Within r2SCAN meta-GGA, CaSnN2 [No. 166] (at 600 K) is found to have a 100 × F_cubic/F_harmonic at classical thermal displacements of 20, a four-phonon share of heat-carrying phonon scattering in per cent of 8 and a tunnelling contribution as a percentage of thermal conductivity of 4.

Within r2SCAN meta-GGA, Sr2Bi2O5 [No. 62] (at 600 K) is found to have a 100 × F_cubic/F_harmonic at classical thermal displacements of 27, a four-phonon share of heat-carrying phonon scattering in per cent of 12 and a tunnelling contribution as a percentage of thermal conductivity of 22.

SmF3 [Pnma] (at 600 K) was studied in r2SCAN meta-GGA, where its 100 × F_cubic/F_harmonic at classical thermal displacements equals 23, its four-phonon share of heat-carrying phonon scattering in per cent equals 8 and its tunnelling contribution as a percentage of thermal conductivity equals 21.

Within r2SCAN meta-GGA, Ni2TaGa [Fm-3m] (at 300 K) is found to have a 100 × F_cubic/F_harmonic at classical thermal displacements of 18, a four-phonon share of heat-carrying phonon scattering in per cent of 20 and a tunnelling contribution as a percentage of thermal conductivity of 17.